DFT results

formula	space group	system	functional	remark	result
monoclinic Fe$_{2}$Zr$_{3}$Si$_{4}$ (010) surface	C2/m, No. 12	film thickness 7.8 Å	DFT (LDA)	doubtful: it includes the strain energy of another functional's geometry	surface energy 2.65 J/m2
tetragonal PdAg$_{4}$Zn$_{5}$ (101) surface	P4/mmm, No. 123	film thickness 9.1 Å	DFT-PBEsol	-	density of states within about 0.2 eV of the Fermi level 0.337 states/eV per atom
tetragonal Sc$_{5}$Pd$_{4}$Al	P4/mmm, No. 123	-	BEEF-vdW	-	computed band gap 0.00 eV
TlSe-type InGaSe$_{2}$	-	neutral vacant Ga site (VGa), vs. pure elements, 32 atoms/cell	DFT-PBEsol	-	formation energy 2.80 eV
monoclinic MgCdSe$_{2}$ (010) surface	Cm, No. 8	film thickness 10.6 Å	DFT-PBEsol	-	surface energy 0.42 J/m2
trigonal Pd$_{2}$BiTe$_{3}$	P$\bar{3}$m1, No. 164	As-for-Bi substitution (AsBi), 1 out of 6	r2SCAN+rVV10	-	substitution energy 0.50 eV
Pt2InS3	P-3m1	-	PBEsol+SOC	-	density of states within about 0.4 eV of the Fermi level 0.310 states/eV per atom
tetragonal SrPd$_{4}$Bi$_{2}$ (100) surface	P4$_{2}$/mnm, No. 136	film thickness 12.3 Å	DFT-r2SCAN	-	work function 3.35 eV